Computed values

1. reaction NiO(Cp)* → Ni(Cp)* + O* on Ni(111): RPBE//rev-vdW-DF2 (remark: this method puts whole depositions too far uphill) ΔE_rxn (species adsorbed separately) -0.73 eV
2. non-crystalline HfO2 with 6.7 surface OH groups per square nanometer, reaction O-H* + MoO2Cl2 → O-MoO2Cl* + HCl, simulation cell cross-section 1.19 nm²: ωB97M-V//r²SCAN+rVV10 (remark: not checked against measurements; one patch of a glass that a learned potential made) reaction energy from the separated reactants to the adsorbed products -1.26 eV, overall energy change of reaction from isolated reactants to isolated products -0.99 eV, energy required to desorb the gaseous product 0.28 eV
3. step in which adsorbed RhCl(PF3)2 and adsorbed AlCl2 react to give adsorbed Rh(PF3)2 and adsorbed AlCl3 on Al/Rh-terminated RhAl(110): r²SCAN+rVV10//rev-vdW-DF2 (remark: this method puts whole depositions too far uphill) ΔE_rxn (species adsorbed separately) -0.74 eV
4. Ir(CO)2* dissociation into Ir(CO)* and CO* on Ir(111): optB88-vdW//rev-vdW-DF2 (remark: this method puts whole depositions too far uphill) ΔE_rxn (species adsorbed separately) -0.03 eV
5. step from cyclo[CH(O)CHCHCHCH]* and O* (initial state) to cyclo[CCH(O)CHCHCH]* and OH* (final state) on the Rh(211) facet: r²SCAN+rVV10//rev-vdW-DF2 (remark: not checked against measurements; the slab's lower magnetic state isn't used) ΔE_rxn (species adsorbed separately) -0.29 eV
6. the reaction HCHO* → CH2* + O* on Si-terminated ZrSi2(021) (axes c < a < b): RPBE//rev-vdW-DF2 (remark: not checked against measurements) ΔE_rxn (species adsorbed separately) -1.29 eV
7. the reaction CHCO* → CHC* + O* on Pt(111): rev-vdW-DF2 (remark: not checked against measurements) ΔE_rxn (species adsorbed separately) 1.59 eV
8. Ru (0001), bare, reaction HfCp(NMe2)3 → C11H22HfN3* + H* (by C-H scission; HfCp(NMe2)3 = (cyclopentadienyl)tris(dimethylamido)hafnium) at a full inhibitor layer of methanethiol (bound by MeSH → CH3S* + ½ H2; 6.3 per nm²), simulation cell cross-section 1.57 nm²: optB88-vdW//r²SCAN+rVV10 (remark: not checked against measurements; a product has no bond to the surface, and might desorb; the inhibitors move aside, over an unknown barrier) reaction energy from the separated reactants to the adsorbed products 0.73 eV
9. SiHBr2* dissociation to SiBr2* + H* over the hexagonal MoSi2(10-11) surface with Si termination: optB88-vdW//rev-vdW-DF2 (remark: not checked against measurements; the surface itself rearranges) ΔE_rxn (species adsorbed separately) -0.70 eV
10. dried non-crystalline SiO2 featuring exposed, strained Si sites and free OH groups at an areal density of 1.4 nm⁻², reaction O-H* + B2H6 → O-B2H5* + H2, simulation cell cross-section 1.45 nm²: optB88-vdW//r²SCAN+rVV10 (remark: not checked against measurements; one patch of a glass that a learned potential made; other bonds change too; the gaseous product is hardly bound there; the slab has a lower form) reaction energy from the separated reactants to the adsorbed products -0.09 eV
11. CHCN* dissociation into CH* and CN* on Cu(111): optB88-vdW//rev-vdW-DF2 (remark: not checked against measurements) ΔE_rxn (species adsorbed separately) 0.64 eV
12. the reaction SiI3N(CH3)2* → SiI2N(CH3)2* + I* on Si-terminated C49-TiSi2(021) (axes a < c < b): RPBE//rev-vdW-DF2 (remark: not checked against measurements) ΔE_rxn (species adsorbed separately) -1.05 eV
13. the reaction Si2H6* → SiH3SiH2* + H* on Mo(110) precovered with 4.5 N(CH3)2 per nm², 1.12 nm² cell: r²SCAN+rVV10//rev-vdW-DF2 (remark: not checked against measurements; it may split as it lands; the layer rearranges into a higher form than its reference, and a lower one may exist; an adsorbed state may be short-lived) ΔE_rxn (species adsorbed separately) -2.16 eV
14. otherwise clean Si(001)-2×1, strained by +3.0% in its plane, reaction BH2* → BH* + H* (decomposition of an adsorbed fragment; the group's H moves to a surface Si atom that is three or more bonds from its site, and its B atom bonds to a surface Si atom that is two bonds from its site) at the two atoms of one dimer (Si-BH2 and Si-H), 2.51 nm² cell: rev-vdW-DF2//r²SCAN+rVV10 (remark: not checked against measurements; a bare dimer is flat rather than buckled in some state; its electronic state is in doubt; on this stretched face a flat dimer may be lower; the surface rearranged as it relaxed) energy of reaction -0.29 eV
15. the reaction Ta(N(CH3)2)* → Ta(CH3NCH2)* + H* on Si-terminated TaSi2(10-12): RPBE//rev-vdW-DF2 (remark: this method puts whole depositions too far uphill) ΔE_rxn (species adsorbed separately) 0.32 eV
16. Si0.5Ge0.5(100)-(2×1) surface, each dimer atom capped by one F, etch step (*Si)SiF3 + *Ge-F → *Si + *Ge + SiF4(g) (SiF4 leaving, with a neighbour's F; once the site has reacted with 2 F2), site where one silicon atom initially binds three fluorine atoms at 1.56, 1.59 and 1.60 Å and a second silicon at 2.34 Å, in-plane cell area 1.22 nm²: RPBE//r²SCAN+rVV10 (remark: not checked against measurements; one random arrangement of the alloy) ΔE to separated products, best site found -1.13 eV, reaction energy to the adsorbed products, before desorption -1.03 eV
17. the reaction CH3CH(CH2)NC(CH2)NC(CH3)CH3* → CH3CH(CH2)NC(CH2)N* + CH3CCH3* on Ni/Si-terminated NiSi(111): optB88-vdW//rev-vdW-DF2 (remark: not checked against measurements; the surface itself rearranges) ΔE_rxn (species adsorbed separately) -0.40 eV
18. amorphous Si3N4 with 4.3 NH2 and 4.3 NH per nm², reaction Ru(tmm)(CO)3 → Ru(tmm)(CO)2* + CO (Ru(tmm)(CO)3 = tricarbonyl(trimethylenemethane)ruthenium) at a full inhibitor layer of dichlorodimethylsilane (bound by SiMe2Cl2 + H* → SiC2H6Cl* + HCl; 2.6 per nm²), less one molecule per cell,, 1.16 nm² cell: ωB97M-V//r²SCAN+rVV10 (remark: not checked against measurements; its edge-sharing tetrahedra may be unusually reactive; one patch of a glass that a learned potential made; the slab has a lower form) reaction energy from the separated reactants to the adsorbed products 0.48 eV, overall energy change of reaction from isolated reactants to isolated products 0.57 eV
19. W (110), bare, reaction Ru(EtCp)2 → Ru(EtCp)* + EtCp* (Ru(EtCp)2 = bis(ethylcyclopentadienyl)ruthenium), simulation cell cross-section 1.13 nm²: optB88-vdW//r²SCAN+rVV10 (remark: not checked against measurements) reaction energy from the separated reactants to the adsorbed products -3.67 eV
20. fluorinated rutile SnO2(110), with 4.7 terminal F and 4.7 bridging F per nm², etch step *SnF + HCl(g) → *SnF-Cl + H (on 1 F) (HCl splitting its H-Cl bond), 1.29 nm² cell: RPBE//r²SCAN+rVV10 (remark: not checked against measurements; other bonds change too; sensitive to the slab's thickness; the product isn't quite the equation's) reaction energy ΔEr from the isolated reactants to the product 0.99 eV
21. the reaction Mo(NH2)Br3* → Mo(NH)Br3* + H* on Mo/N-terminated β-Mo2N(001): RPBE//rev-vdW-DF2 (remark: this method puts whole depositions too far uphill; the program warned about an electronic state) ΔE_rxn (species adsorbed separately) 0.11 eV
22. the reaction CH2CHCHCCCH2* → CH2CCCHCHCH* + H* on Al/Ir-terminated IrAl(110): optB88-vdW//rev-vdW-DF2 (remark: not checked against measurements) ΔE_rxn (species adsorbed separately) -0.05 eV
23. bare (0001)-oriented α-Al2O3 substrate, reaction CCTBA → CO* + C11H10Co2O5* (dissociative adsorption), periodic surface cell, 1.37 nm²: ωB97M-V//r²SCAN+rVV10 (remark: not checked against measurements; its electronic state is in doubt) overall reaction energy, from the separated reactants to the product -0.46 eV, ΔE_rxn from the separated reactants to the product, at the most favourable site found -1.03 eV
24. non-crystalline InGaZnO4 with 6.9 surface OH groups per square nanometer, reaction [C4H9S]* + HfCl4 → Cl* + [C4H9S]HfCl3 at a full inhibitor layer of butanethiol (bound by BuSH + OH* → C4H9S* + H2O; 5.2 per nm²), simulation cell cross-section 1.16 nm²: rev-vdW-DF2//r²SCAN+rVV10 (remark: not checked against measurements; in the adsorbed product the ligand only bridges to the surface; one patch of a glass that a learned potential made; the slab has a lower form) reaction energy from the separated reactants to the adsorbed products -0.75 eV